DFT results

Compound & Symmetry & System & Theory & Result \\
\hline
Zn5HgSiO8 & Immm & - & r²SCAN & onset of strong absorption (10 per μm) 3.243 eV; reflectance at 589 nm 14.91 %; refractive index at 589 nm 2.257; extinction coefficient at 589 nm 0.028; refractive index at 193 nm 2.106; extinction coefficient at 193 nm 0.721 \\
Ti$_{3}$SrBa$_{2}$O$_{9}$ & No. 38 & - & GGA-PBEsol & lattice constant a 3.935 Å; lattice constant b 16.84 Å; lattice constant c 5.638 Å; density 5.778 g/cm³; mean distance to the nearest neighbour 2.062 Å; shortest distance from Ba to its first shell of neighbours 2.749 Å \\
Ta3Fe2Au & P4/mmm & on the lattice of Zr3Fe2Au & GGA-PBEsol & mean distance to the nearest neighbour 2.739 Å; mean distance from the Ta site to its first shell of neighbours 2.887 Å \\
SnHgSTe & No. 119 & - & r²SCAN & formation energy -0.17 eV per atom \\